PBEsol on r2SCAN+rVV10 geometries predicts that rutile TiO2 with 1 Ti replaced by Bi and 1 by Ta in a supercell of 8 formula units (most stable configuration found, cell and ions fully relaxed, Cm symmetry, ideal rutile axes (a ≤ b)) (remark: not checked against measurements) has a mean Born effective charge Z*aa of Bi of 4.89 e, a mean bismuth dynamical effective charge along the b axis of 4.90 e, a site-averaged BEC of Bi along c of 6.04 e, a mean Born effective charge Z*aa of Ti of 5.72 e, a mean titanium dynamical effective charge along the b axis of 5.72 e and a site-averaged BEC of Ti along c of 6.72 e.